DFT results

Q: What does HSE06 give for orthorhombic Nb7B6C3 (Cmmm, No. 65) (r2SCAN structure, axes a < c < b)?
A: The average carrier speed at the Fermi level is 6.10 ×10⁵ m/s.

Q: What does HSE06 on r2SCAN+rVV10 geometries give for a free-standing Hf0.5Zr0.5O2 slab (parent phase: tetragonal P42/nmc, orientation: (001), cation layers: 8) (indexed on a 3.6 × 3.6 × 5.2 Å cell, Hf and Zr in alternate planes, bare) (remark: not checked against measurements)?
A: The E_surf (mean of both faces) is 1.30 J m-2, the ΔE vs. bulk monoclinic (P21/c) is 384.3 meV per cation, the parent bulk phase energy with the monoclinic (P21/c) bulk set to zero is 124.3 meV per cation and the absolute value of the vacuum-level discontinuity across the film is 0.00 eV.

Task: estimate the r2SCAN+rVV10 result for a self-supporting (101)-cut sheet of orthorhombic HfO2 (polar space group Pmn2_1, No. 31) made up of 6 layers of cations (indexed on a 3.4 × 5.1 × 3.8 Å cell, with 1 × (F⁻ added on the positive face and O replaced by F on the negative face) per 26 Å² cell) (remark: not checked against measurements; it may have no barrier to the lower form; only metastable).
Answer: polar displacement ratio u_mid/u_bulk (mid-film component along u_bulk) 124 %, magnitude of the lateral cation–anion polar displacement at the film's mid-thickness 0.262 Å and polar displacement Δz (cation minus anion) in the central layers of the slab, toward the positive surface 0.291 Å

Q: What does B2GP-PLYP-D3(BJ)//ωB97X-D3(BJ) give for the gas-phase dissociative ionization e⁻ + InMe2(OPh) → InMe(OPh) + CH3⁺ + 2 e⁻ (remark: not checked against measurements)?
A: The thermodynamic energy threshold E_thr at 0 K is 12.38 eV.

Task: estimate the optB88-vdW//rev-vdW-DF2 result for the reaction Mo((CH3)3CN)2(N(CH3)2)2* → Mo((CH3)3CN)2(CH3NCH2)(N(CH3)2)* + H* on Mo/N-terminated β-Mo2N(001) (remark: the same calculation in rev-vdW-DF2 missed its lab check; the program warned about an electronic state).
Answer: forward activation barrier from the adsorbed reactant 0.89 eV and ETS relative to the gas-phase reactant -4.70 eV

Task: estimate the DD-PBE0 on HSE06 geometries result for a phosphorus substitutional on nitrogen in wurtzite AlN (P6_3mc, No. 186) (charge +3, spin 1/2, about C1 symmetry, nucleus: Al with 3 N at 1.83 to 1.86 Å and 1 P at 2.49 Å, 2.49 Å from the atom with the most spin) (remark: a lower, rearranged state exists; the isotropic part lacks core polarization).
Answer: ²⁷Al Fermi contact coupling A_iso -1.56 MHz and axial hyperfine coupling constant b of ²⁷Al with A∥ = a + 2b 6.65 MHz

Q: What does PBE0-D3(BJ) give for the gas-phase reaction Zn(NMe2)2 → Zn(NMe2) + NMe2?
A: The Zn-N internuclear distance to the outgoing ligand in the undissociated reactant is 1.789 Å, the overall Wiberg-Mayer bond order between the leaving ligand and the rest of the complex is 0.53, the relaxed force constant of the bond that breaks is 369 N/m, the net charge on the dissociating ligand in the undissociated reactant from Bader analysis is -0.53 e and the De (frozen fragment geometries) is 291 kJ mol⁻¹.

Q: What does r2SCAN give for an additional ruthenium atom in the amorphous HfO2 matrix (charge +3, mean over cells' lowest sites) (remark: this method missed its lab check; a learned potential made the glass)?
A: The distance from Ru to its nearest neighbor is 1.98 Å.

Q: What does rev-vdW-DF2//r2SCAN+rVV10 give for the reaction [S]* + Mo(CO)6 → [S]Mo(CO)5* + CO at a full inhibitor layer of hexanethiol (bound by HexSH → C6H13* + S* + ½ H2; 2.6 per nm²) on bare Mo(110) slab (1.54 nm² cell) (remark: not checked against measurements; an unconfirmed saddle)?
A: The apparent activation energy relative to the separated reactants is 0.55 eV and the activation energy from the adsorbed state is 1.05 eV.

Task: estimate the r2SCAN on r2SCAN+rVV10 geometries result for an N atom (bonded to 2 C and Si, and to Ru of the surface; one of 2 alike) of intact adsorbed SiH(NMe2)3 on bare RuAl(110) (coverage 1.00 per nm²) (remark: at best metastable, as a reacted form is lower; the hole is probably overscreened in this small cell).
Answer: q_Bader(N) with the core hole (hole charge included) -1.31 e and Bader electrons gained by the adsorbate upon core-hole creation (overestimates the charge transfer) 0.44

Task: estimate the LDA result for wurtzite AlN with Sc on 8.33% of the cation sites ((0001) film at +2% biaxial strain, one quasi-random Al44Sc4N48 cell, lowest unconstrained path found for polarization reversal in 48 formula units) (remark: not checked against measurements).
Answer: ΔEsw (switching barrier) 75.0 meV per formula unit

Q: What does LAK on r2SCAN geometries give for an In atom (bonded to 5 O; 3.94 Å from the defect) at interstitial H (charge -1; as a hydroxyl; nearest metals In at 2.5 Å, In at 2.5 Å, In at 2.6 Å, In at 2.8 Å and In at 2.8 Å) in In2O3 with an amorphous structure (remark: such values missed their lab check, which had only other elements; a learned potential made the glass; it may ionize in a larger cell; metals trap two of the electrons, and in HSE06 such forms are almost never as stable as charge +1; includes a lasting rearrangement of the glass)?
A: The nuclear quadrupole interaction constant C_Q(¹¹⁵In) is -134 MHz.

Task: estimate the r2SCAN result for an O atom (bonded to 1 In and 2 Ga; 3.00 Å from the defect) at interstitial H (charge +1; as a hydroxyl; nearest metals Ga at 2.5 Å, Ga at 2.5 Å, Ga at 2.7 Å, Ga at 2.7 Å and Ga at 2.8 Å) in amorphous mixed oxide of indium, gallium and zinc in the atomic proportions 1:4:1 (remark: not checked against measurements; a learned potential made the glass; without the cell's charged background, about 0.2 eV higher per unit of positive charge; with the core hole its sign may differ).
Answer: initial-state contribution to the O 1s binding energy shift from the average over O atoms in the defect-free film -0.06 eV and O 1s binding energy shift in the initial-state approximation, relative to the same atom without the defect 0.17 eV

Q: What does PBEsol give for rutile TiO2 with 2 Ti replaced by Al and 1 by Mo in a supercell of 8 formula units (lowest arrangement found, stress-free, space group Imm2, the ideal rutile cell's axes a ≤ b) (remark: not checked against measurements; the cell is polar, so this may be a frozen ferroelectric's response; undoped rutile TiO2 comes out much too soft; includes local shifts around the defects)?
A: The P_ionic from formal oxidation states is 5.4 μC cm⁻².

Task: estimate the HSE06 on r2SCAN+rVV10 geometries result for Fe-substituted polar orthorhombic HfO2 with Fe on 12.5% of cation sites and 3.12% of the O sites vacant to compensate it (stress-free, one quasi-random Hf28Fe4O62 cell, lowest unconstrained path found for polarization reversal in 32 formula units) (remark: the saddle is unconfirmed).
Answer: calculated energy band gap (at the transition state) 3.77 eV

Q: What does HSE06 give for a C vacancy (V_C) near the interface of SiO2 with the polar basal faces of 4H-SiC (3.1 Å into the 4H-SiC from interface 2, the C face, (000-1), of 4H-SiC against SiO2, at a site bonded to 4 Si) (remark: one site in one model; this method missed its lab check)?
A: The isotropic hyperfine coupling constant A_iso of the 29Si nucleus with the most spin density, charge state -1 is -365.9 MHz.

Q: What does r2SCAN + one-dimensional multiphonon theory with HSE06 coupling give for a phosphorus substitutional on aluminum in α-Al2O3 (net spin 0 μB at charge +2 and 1 μB at charge +1) (remark: one charge is never the lowest (negative U); from an extrapolated curve; near or past the s-wave limit, so it only shows fast capture; such values missed their lab check badly, and real capture can be far faster)?
A: The direct non-radiative multiphonon capture cross-section for electrons at 300 K, defect initially in charge state +2 is 1.6e-12 cm².

Q: What does harmonic transition-state theory on r2SCAN+rVV10//rev-vdW-DF2 give for the elementary step CH2C(C)CH(ad) → CH2CC(ad) + CH(ad) on ε-TaN(10-11) terminated by N atoms (remark: the same calculation in rev-vdW-DF2 missed its lab check on barriers)?
A: The 200 °C forward rate constant, log10(k/s⁻¹) is -2.6, the 300 °C forward rate constant, log10(k/s⁻¹) is 0.2, the 400 °C forward rate constant, log10(k/s⁻¹) is 2.2 and the log10 of the site-normalized backward rate constant in s⁻¹ at unit coverages, 300 °C is -14.4.

Q: What does r2SCAN+rVV10 give for Gd-doped monoclinic HfO2 (P21/c) with Gd on 6.25% of cation sites and charge-compensating vacancies on 1.56% of O sites (clamped to the polar phase's (111) plane at +1% biaxial strain, in its own lowest orientation, one quasi-random Hf30Gd2O63 cell) (remark: the monoclinic phase is strongly distorted)?
A: The mean net Bader charge of Gd is 2.22 e, the mean net Bader charge of Hf is 2.73 e and the mean net Bader charge of O is -1.37 e.

Q: What does r2SCAN give for a Ga atom (bonded to 5 O at 1.88 to 2.22 Å) in In-Ga-O in the amorphous phase (In:Ga at. ratio 2:1) (defect-free, quenched sample 1) (remark: such values missed their lab check; a learned potential made the glass)?
A: The nuclear quadrupole coupling constant C_Q of ⁷¹Ga is -22.4 MHz and the EFG tensor asymmetry is 0.71.

Task: estimate the RPBE on r2SCAN geometries result for slip by 1/3[-1-123] on the (11-22) plane in hexagonal Os (P6_3/mmc, No. 194) (remark: not checked against measurements).
Answer: unstable stacking fault energy γ_usf with relaxation only normal to the slip plane 2975 mJ/m²

Task: estimate the CCSD(T)//ωB97X-D3(BJ) result for gaseous CrCl2 (name: chromium dichloride) (remark: not checked against measurements; spin-contaminated).
Answer: first vertical ionization energy 10.17 eV

Task: estimate the PBE0-D3(BJ)//ωB97X-D3(BJ) result for the polar dissociation of an isolated MoCl2(CO) molecule to MoCl(CO)⁺ and Cl⁻ by electron impact (remark: not checked against measurements; a ground state's spin is unsure).
Answer: thermodynamic energy threshold E_thr at 0 K 8.09 eV

Q: What does PBEsol give for chlorine at the coherent interface between Rh(111) and Ru(0001) (one solute atom per 0.75 nm², matched at 1:1 surface cells, rotated by 0°, Ru strained by -0.6% and -0.6%) (remark: the same calculation in r2SCAN missed its lab check; an idealized interface, with no sites tried inside the Ru; the conductor would break within itself first)?
A: The Rice-Wang change in work of separation per solute atom, solute on the Ru fracture surface (negative if embrittling) is -5.08 eV.